DFT results

amorphous Nb57La43 oxide by r²SCAN+rVV10 (remark: a learned potential made the glass; this method failed its lab check; its conductivities tend to be low) => diffuson thermal conductivity (Allen-Feldman) at 300 K 0.682 W/mK, thermal diffusivity at 300 K 0.317 mm²/s
amorphous SiLaHfOx (Si:La:Hf = 50:30:20) by r²SCAN+rVV10 (remark: a learned potential made the glass) => density ρ 5.00 g/cm3
Ge$_{0.56}$Ti$_{0.44}$O$_x$ glass by r²SCAN+rVV10 (remark: a learned potential made the glass) => specific heat capacity in the harmonic approximation at 100 K 0.231 kJ/(kg K), specific heat capacity in the harmonic approximation at 150 K 0.347 kJ/(kg K), specific heat capacity in the harmonic approximation at 200 K 0.438 kJ/(kg K), specific heat capacity in the harmonic approximation at 250 K 0.510 kJ/(kg K), specific heat capacity in the harmonic approximation at 300 K 0.566 kJ/(kg K), specific heat capacity in the harmonic approximation at 400 K 0.642 kJ/(kg K)
Ta$_{0.5}$Ti$_{0.29}$Al$_{0.21}$O$_{2.15}$ glass by r²SCAN+rVV10 (remark: a learned potential made the glass) => minimum thermal conductivity at 300 K (Cahill-Pohl model) 0.90 W/mK, high-temperature limit of the Cahill-Pohl minimum thermal conductivity 1.0 W/mK, longitudinal sound velocity 4.70 km s⁻¹, transverse elastic wave velocity 2.57 km s⁻¹